According to r2SCAN + SOC, TaN in P-62m (r2SCAN structure) has an areal ballistic conductance for transport normal to the (0001) plane of 0.177 ×10¹⁵ S/m², an areal ballistic conductance for transport normal to the (10-10) plane of 0.196 ×10¹⁵ S/m², an areal ballistic conductance for transport normal to the (11-20) plane of 0.205 ×10¹⁵ S/m² and an areal ballistic conductance for transport normal to the (10-11) plane of 0.202 ×10¹⁵ S/m².